Formula  Symmetry  Theory  Result
Sc6TeSe  Amm2, orthorhombic  r2SCAN  density of electronic states g(E) within roughly 0.4 eV on either side of the Fermi level 0.987 states/eV per atom; G_VRH 40.33 GPa; aggregate Young's modulus Y (VRH) 101.8 GPa; mixing enthalpy with respect to Cmcm Sc3Se and Cmcm Sc3Te 7.037 meV/atom; Voigt-Reuss-Hill Poisson ratio ν_VRH 0.262; polycrystalline longitudinal sound velocity 5.330 km/s
KNaTa2O6  Fm-3m, cubic  HSE06  calculated width of the largest electronic gap close to EF 3.653 eV; calculated occupied-unoccupied gap 3.653 eV